Computed values

Formula, Symmetry, System, experimental value, Functional, Remark, Formation energy [eV per atom]
cotunnite-type stannous chloride, "Pnma, No. 62", relaxed from Pnma, formation enthalpy = -325 kJ/mol (298 K), vdW-DF-cx, -, -1.44
Ag₂AlGaSSe₃, "P1, No. 1", -, -, rSCAN, doubtful: it includes the strain energy of another functional's geometry, -0.68